formula; space group; case; method; remark; result; experimental value
SrCa3Si8; C222; -2.4% uniaxial strain along [010]; PET-OMat-S (machine-learned potential); -; "total energy per atom referenced to zero strain 6.106 meV/atom; tension-positive uniaxial stress -3.866 GPa"; -
LuYO3; P3m1; -; PBE; -; average volume per atom 13.4 Å³ per atom; -
Ta3Al; Pm-3n, no. 223; -; PBEsol; -; E_form -0.11 eV/atom; Ta3Al (phase not stated): formation enthalpy -37.2 kJ/mol (298 K, Knudsen effusion mass spectrometry)
ScGaAl2N4; Pm, no. 6; +1.8% shear strain between [001] and [010]; PBE; doubtful; direction-averaged hole mass m_h (harmonic mean) 1.701 m_e; -
ZrNb2N3; C2/m, no. 12; -; r2SCAN; -; D(E) averaged from about 0.4 eV below to about 0.4 eV above E_F 0.397 states/eV per atom; -
WSeTe; P-6m2, no. 187; -; PBE+D3(BJ); -; total-energy difference E − E(ordered P63mc) 4.696 meV/atom; -
GaB4N3P2; R3m, no. 160; +3% biaxial strain in the (0001) plane, other dimensions held; GFN1-xTB (tight binding); -; "total energy per atom referenced to zero strain 22.68 meV/atom; average in-plane stress (tensile positive) 11.85 GPa"; -
double perovskite barium calcium tungstate; Fm-3m, no. 225; +1.6% biaxial strain in the (001) plane; PBEsol; -; CBM effective mass 0.83 m_e; -
Li4Rh2HgPb; R3m, no. 160; -; PBE; -; D(E) averaged from about 0.2 eV below to about 0.2 eV above E_F 0.355 states/eV per atom; -
LuNaSSe; I41md, no. 109; +1% uniaxial strain along [110]; PBE; -; "softest optical mode frequency at q = 0 (negative if unstable) 50.64 cm^-1; mean high-frequency relative permittivity 6.081; long-wavelength index of refraction (isotropic average) 2.466"; -
AgTaP2; R-3m, no. 166; at 5 GPa; PBEsol; -; "lattice constant a 3.085 Å; cell length c 23.02 Å; volumetric mass density 9.208 g cm⁻³; mean distance to the closest neighbouring atom 2.561 Å; shortest P–X distance (X in the first shell) 2.503 Å; largest P–ligand distance in the first coordination shell 3.085 Å"; -
BaAg2ZrTe4; Cmm2, no. 35; -; PBE; -; "direction-averaged hole mass m_h (harmonic mean) 0.573 m_e; polycrystalline shear modulus in the Voigt-Reuss-Hill approximation 8.73 GPa; isotropic Young's modulus in the Voigt–Reuss–Hill (VRH) scheme 22.61 GPa; Voigt-Reuss-Hill Poisson ratio ν_VRH 0.295; polycrystalline P-wave velocity 2.320 km s⁻¹"; -
NbTi3Si4; Pmmm, no. 47; -; PBEsol; -; D(E) averaged from about 0.2 eV below to about 0.2 eV above E_F 0.577 states/eV per atom; -
In4Se3S; P3m1, no. 156; -; PBE+D3(BJ); -; E_form -0.50 eV/atom; -
Sr2TiSnO6; I4/m, no. 87; -; PBEsol; -; CBM effective mass 0.60 m_e; -
Pb2TiSnO6; Amm2; -; PBEsol; doubtful; direction-averaged hole mass m_h (harmonic mean) 0.623 m_e; -